First-principles data

hydroxylated monoclinic ZrO2(-111), with 4.5 bridging OH per nm², surface Zr atom (bonded to 6 O; 1.4 Å below the adsorbate-free surface's top heavy atom) beside the adsorbed product of the step O-H* + O-Hf(C5H5)(NMe2)2* → (O)2Hf(C5H5)(NMe2)* + HNMe2 (earlier: HfCp(NMe2)3 binds at O-H and loses NMe2 as HNMe2), coverage 0.75 per nm²; r2SCAN on r2SCAN+rVV10 geometries (remark: the product may have lower forms); Bader charge of Zr (ground state): 2.64 e; Bader charge of Zr (with the core hole, counting its charge): 2.68 e
monoclinic HfO2 in P21/c, N_O-H_i pair, charge +2, on the O site with 3 Hf at 2.04 to 2.14 Å, atom: N with 1 H at 1.02 Å, 1 O at 1.49 Å and 2 Hf at 2.17 to 2.27 Å, part of the defect; DFT (r2SCAN); Bader charge of N (ground state): -0.85 e
4H-SiC, Mg_C center, 4H, C k site, neutral charge state, off-site Mg (interstitial–vacancy-like), defect concentration 1×10²⁰ cm⁻³, directionally averaged; PBEsol (partly with r2SCAN force constants) + T-matrix and Boltzmann transport (remark: the same calculation in r2SCAN missed its lab check; from a small supercell, whose images affect the defect strongly); lattice thermal conductivity at 300 K (with only the defect's mass change): 386 W/(m K); lattice thermal conductivity at 300 K (with only the defect's force-constant change): 148 W/(m K)
α-cristobalite SiO2 (101) with silanol number αOH = 4.9 nm⁻² (single silanols), C atom (in C7H11HfN; bonded to 3 H and N; one of 2 alike) of the adsorbed product of the step O-Hf(C5H5)(NMe2)2* + H → O-Hf(C5H5)(NMe2)* + HNMe2 (earlier: HfCp(NMe2)3 binds at O-H and loses NMe2 as HNMe2), surface concentration Γ = 0.61 nm⁻²; r2SCAN ΔSCF on r2SCAN+rVV10 geometries (remark: not checked against measurements; the product may have lower forms); core-level C 1s binding-energy shift (relative to C bonded to 3 H and N in gaseous HfCp(NMe2)3): -0.33 eV; initial-state part of the C 1s shift (relative to C bonded to 3 H and N in gaseous HfCp(NMe2)3): 0.23 eV; final-state (screening) part of the C 1s shift (relative to C bonded to 3 H and N in gaseous HfCp(NMe2)3): -0.56 eV
an α-In2Se3-type monolayer of Ga2S3, at -1% biaxial strain, uniform polarization reversal at fixed lattice; DFT (r2SCAN) (remark: not checked against measurements); switching barrier: 95.19 meV per 5-atom cell
alpha-Al2O3 in R-3c, As_i center; DD-RSH-CAM (remark: a lower state may be missing; the host's gap may be too wide; this method missed its lab check); transition level above valence band (+3/+1): 5.52 eV; transition level below conduction band (+3/+1): 4.46 eV; transition level above valence band (+1/-1): 7.15 eV; transition level below conduction band (+1/-1): 2.83 eV
O adatom on Mo(110) already carrying 5.3 Cl atoms/nm², slab cell with a surface area of 1.12 nm²; rev-vdW-DF2 (remark: this method missed its lab check on clean surfaces); formation energy (against H2O(g) and H2(g)): -1.44 eV; change in adsorption energy from the clean surface (positive if weaker): 0.38 eV
the gas-phase dissociative electron attachment e⁻ + VO(OH)3 → VO(OH)2 + OH⁻; r2SCAN-D4//ωB97X-D3(BJ) (remark: not checked against measurements); thermochemical threshold energy at 0 K: 2.69 eV
clean NiAl(110), O atom (bonded to H, and to 2 Al and Ni of the surface) of intact adsorbed OH, surface concentration Γ = 1.08 nm⁻²; r2SCAN ΔSCF on r2SCAN+rVV10 geometries (remark: not checked against measurements); core-level O 1s binding-energy shift (relative to O bonded to 2 H in gaseous H2O, after adding the adsorbate-free surface's work function): -2.72 eV; initial-state part of the O 1s shift (relative to O bonded to 2 H in gaseous H2O, after adding the adsorbate-free surface's work function): 2.07 eV; final-state (screening) part of the O 1s shift (relative to O bonded to 2 H in gaseous H2O, after adding the adsorbate-free surface's work function): -4.79 eV
ζ-Nb2O5, Gd_Nb center; DD-RSH-CAM (remark: a further charge may be stable); highest stable charge: 0.00 e; lowest stable charge: -2 e
amorphous oxide with a metal composition of In:Ga:Zn = 4:1:1, In atom (with a share of the trapped electrons; neighbours O at 2.06, 2.10 and 2.16 Å; nearest metal In at 2.90 Å; 3.69 Å from the defect) at an O vacancy holding one H (charge -1; as H on metal; the missing O was bonded to 4 In; nearest metals In at 1.8 Å, In at 2.0 Å, In at 2.6 Å, In at 2.8 Å and In at 3.4 Å); LAK on r2SCAN geometries (remark: such values missed their lab check, which had only other elements; a learned potential made the glass; it may ionize in a larger cell; metals trap two of the electrons, and in HSE06 such forms are almost never as stable as charge +1); quadrupole coupling C_Q of ¹¹⁵In: 119 MHz; field-gradient asymmetry η: 0.61
a-InGaZnO4 cooled at a rate of 270 × 10¹² K/s, O atom (neighbours Zn at 1.91 Å (which has 3 O), Zn at 1.93 Å (4 O), Zn at 2.07 Å (4 O), In at 2.24 Å (5 O); 2.7 Å from the defect) at an O vacancy (charge +1; the missing O was bonded to 2 In, 1 Ga and 1 Zn; nearest metals Ga at 1.9 Å, Zn at 2.0 Å, In at 2.2 Å, In at 2.3 Å and Ga at 3.7 Å); LAK on r2SCAN geometries (remark: not checked against measurements; a learned potential made the glass; it may ionize in a larger cell; this form is never the stable one in HSE06); isotropic ¹⁷O hyperfine coupling: -68.0 MHz; principal ¹⁷O hyperfine value (smallest in size): -63.2 MHz; principal ¹⁷O hyperfine value (middle in size): -63.3 MHz; principal ¹⁷O hyperfine value (largest in size): -77.4 MHz
h-BN in P63/mmc, interstitial Al; hybrid DFT (HSE06) (remark: a lower state may be missing; the host's gap may be too narrow; this method missed its lab check); transition level above valence band (+3/+1): 1.65 eV; transition level below conduction band (+3/+1): 3.86 eV; transition level above valence band (+1/0): 4.15 eV; transition level below conduction band (+1/0): 1.37 eV; transition level above valence band (0/-1): 4.48 eV; transition level below conduction band (0/-1): 1.03 eV
antipolar orthorhombic (Pbca) HfO2 with Sr on 6.25% of the cation sites and compensating vacancies on 3.12% of the O sites, with the dopants filling adjacent cation planes in turn, normal to the polar phase's b axis, stress-free, Hf30Sr2O62 cell; r2SCAN+rVV10; mean Bader charge of Sr: 1.60 e; mean Bader charge of Hf: 2.72 e; mean Bader charge of O: -1.37 e
AlN (amorphous), reaction Al-N + NH3 → Al-NH2 + H-N of one molecule with one Al-N bond, one representative bond of length 1.9 Å between the attacked Al (bound to 4 N) and the departing N (bound to 4 Al, at 112°, 116° and 121° to the bond); rev-vdW-DF2 on r2SCAN+rVV10 geometries (remark: barely checked against measurements; a learned potential made the glass; other bonds change too; probably about 0.2 eV too low, to judge by coupled cluster on molecules; the search is unsure in glasses with a metal; next to no barrier is left with zero-point energy; the attacked bond doesn't fully break); activation barrier (from the molecule's lowest state beside the bond): 0.12 eV
the gas-phase dissociative electron attachment e⁻ + MoF2 → MoF + F⁻; ωB97M-V//ωB97X-D3(BJ) (remark: not checked against measurements); thermochemical threshold energy at 0 K: 1.92 eV